When Y incorporated on the Al sublattice neighboring Mg incorporated on the Al sublattice in alpha-aluminum(III) oxide (charge +2, spin 3/2, about C1 symmetry, nucleus: Al with 6 O at 1.83 to 2.00 Å, 1.89 Å from the atom with the most spin) is calculated with r2SCAN on HSE06 geometries (remark: the isotropic part lacks core polarization), the ²⁷Al isotropic hyperfine coupling constant is -7.43 MHz and the ²⁷Al dipolar hyperfine coupling b (A∥ = a_iso + 2b) is 0.27 MHz.
When a N vacancy defect neighboring Zn incorporated on the Al sublattice in aluminium nitride (charge +1, spin 1/2, about Cs symmetry, nucleus: Al with 4 N at 1.88 to 1.91 Å, 2.99 Å from the atom with the most spin, mean of 2 alike) is calculated with PBEsol on HSE06 geometries (remark: the isotropic part lacks core polarization), the ²⁷Al isotropic hyperfine coupling constant is 6.79 MHz and the ²⁷Al dipolar hyperfine coupling b (A∥ = a_iso + 2b) is 0.47 MHz.